{"formula": "tetragonal Pt₅Cu₄ intermetallic", "sg": "I4/mmm, no. 139", "xc": "SG4", "volume [Å^3/atom]": 13.5}
{"formula": "tetragonal HfZrN₂O", "sg": "I4mm, no. 107", "case": "+1% axial strain in the [110] direction", "xc": "DFT-LDA", "volume [Å^3/atom]": 17.1}
{"formula": "trigonal Ca₂SnSe₃ (calcium tin selenide)", "sg": "P3̄m1, no. 164", "xc": "DFT (PBEsol)", "hole effective mass (harmonic mean over directions) [m₀]": 0.329, "Voigt–Reuss–Hill shear modulus [GPa]": 31.66, "E_VRH [GPa]": 79.17, "elastic constant C11 [GPa]": 90.13, "elastic constant C12 [GPa]": 27.15}
{"formula": "orthorhombic Sr₂Zn₃Ge (strontium zinc germanide)", "sg": "Pmm2, no. 25", "xc": "r2SCAN meta-GGA", "EPC constant λ": 0.383, "electron MFP at 300 K [nm]": 6.657}
{"formula": "PtZn5", "sg": "P2/m", "xc": "r2SCAN+SOC", "density of states within about 0.4 eV of the Fermi energy [states/eV per atom]": 0.243}
{"formula": "trigonal MoPt₂Au₂ intermetallic", "sg": "P3̄m1, no. 164", "case": "+1% axial strain in the [11̄00] direction", "xc": "MACE-MPA-0 (machine-learned potential)", "minimum optical phonon frequency ω_min at the Γ point (imaginary modes negative) [cm⁻¹]": 23.86}
{"formula": "trigonal ScLaPt₂Al₂ intermetallic", "sg": "P3̄m1, no. 164", "case": "P = 12 GPa", "xc": "r2SCAN meta-GGA", "lattice constant a [angstrom]": 4.377, "unit-cell parameter c [angstrom]": 6.625, "crystal density [g/cc]": 9.489, "average nearest-neighbor distance [angstrom]": 2.687, "distance from lanthanum to the closest atom in its first coordination shell [angstrom]": 3.178, "longest La bond length in the first coordination shell [angstrom]": 3.313}
{"formula": "NaGeP", "sg": "R3m", "xc": "SevenNet-l3i5+D3(BJ) (machine-learned potential)", "minimum optical phonon frequency ω_min at the Γ point (imaginary modes negative) [cm⁻¹]": 114.8}
{"formula": "kesterite copper zinc germanium sulfide", "xc": "HSE06 hybrid DFT", "remark": "without LO-TO splitting", "highest-frequency Γ mode without LO–TO splitting [cm⁻¹]": 382}
{"formula": "SrCdSi", "sg": "P63/mmc", "case": "on the lattice of SrZnSi", "xc": "DFT-LDA", "density of states within about 0.2 eV of the Fermi energy [states/eV per atom]": 0.346}
{"formula": "monoclinic Ca₂Au₂AsP", "sg": "Cm, no. 8", "xc": "r2SCAN meta-GGA", "density of states within about 0.4 eV of the Fermi energy [states/eV per atom]": 0.208, "ω_max(Γ) of the simulation cell [cm⁻¹]": 338.3, "ΔE_mix vs. P6̄m2 CaAuAs and P6̄m2 CaAuP [meV per atom]": -0.618}
{"formula": "trigonal ScAl₅N₆ (scandium aluminum nitride)", "sg": "P3m1, no. 156", "xc": "optB88-vdW", "remark": "doubtful", "hole effective mass (harmonic mean over directions) [m₀]": 1.389}
{"formula": "Y3PS2", "sg": "Immm", "xc": "DFT (PBEsol)", "minimum optical phonon frequency ω_min at the Γ point (imaginary modes negative) [cm⁻¹]": 115.3}
{"formula": "monoclinic C₃BrN", "sg": "P2₁/m, no. 11", "xc": "r2SCAN+rVV10+SOC", "ΔHf [eV/atom]": 0.70}
{"formula": "tetragonal CaYIr₂ intermetallic", "sg": "P4/mmm, no. 123", "xc": "HSE06 hybrid DFT", "elastic constant C33 [GPa]": 146.3, "elastic constant C44 [GPa]": 60.79, "Poisson's ratio (Hill)": 0.298, "longitudinal sound velocity vl (polycrystalline) [km/s]": 4.019, "transverse sound velocity vt of the polycrystalline aggregate [km/s]": 2.157, "ΘD (elastic) [K]": 265.8}
{"formula": "cubic MnRuRhGe (manganese ruthenium rhodium germanide)", "sg": "F4̄3m, no. 216", "xc": "DFT (PBEsol)", "bulk modulus [GPa]": 238}
{"formula": "rhombohedral Ni₂PtAg₃Bi₆ intermetallic", "sg": "R3̄, no. 148", "xc": "DFT (PBEsol)", "minimum optical phonon frequency ω_min at the Γ point (imaginary modes negative) [cm⁻¹]": 54.29}
{"formula": "monoclinic Sr₂CAs₂ClBr", "sg": "Cm, no. 8", "xc": "HSE06 hybrid DFT", "calculated band-gap energy [eV]": 1.85}
{"formula": "orthorhombic HfTiTa₆Si₄ (hafnium titanium tantalum silicide)", "sg": "Amm2, no. 38", "xc": "r2SCAN meta-GGA", "mean bond length at the Ti site for 15-fold coordination [angstrom]": 3.013}
{"formula": "MgBeSi2As4", "sg": "I-4", "xc": "r2SCAN meta-GGA", "ΘD (elastic) [K]": 404.6}
{"formula": "trigonal Zn₄SSe₃", "sg": "P3m1, no. 156", "case": "-0.5% biaxial strain parallel to (0001)", "xc": "r2SCAN+SOC", "strain energy per atom [meV per atom]": 0.482, "mean in-plane stress σ∥ (positive = tensile) [GPa]": -0.708}
{"formula": "orthorhombic Cd₃ZnTe₃S", "sg": "Pmm2, no. 25", "case": "-1% axial strain in the [001] direction", "xc": "r2SCAN meta-GGA", "strain energy per atom [meV per atom]": 0.256, "σ (uniaxial, tension positive) [GPa]": -0.264}
{"formula": "cubic Zr₆In₂N (zirconium indium nitride)", "sg": "Fm3̄m, no. 225", "xc": "r2SCAN-L", "density of states within about 0.2 eV of the Fermi energy [states/eV per atom]": 1.200}
{"formula": "tetragonal Ti₄MoCu₃ intermetallic", "sg": "P4mm, no. 99", "xc": "revTPSS", "volume [Å^3/atom]": 14.3}